First-principles data

SiGe(100) surface (Pmna, orthorhombic), d_slab = 4.0 Å, hydrogen termination by DFT-PBE -> γ (relative to bulk and molecular H₂) 0.218 J m-2
Ge (germanium) (P4₃2₁2, tetragonal), (001) face, d_slab = 8.8 Å, hydrogen termination by DFT-r2SCAN (remark: doubtful: it includes the strain energy of another functional's geometry) -> γ (relative to bulk and molecular H₂) 0.442 J m-2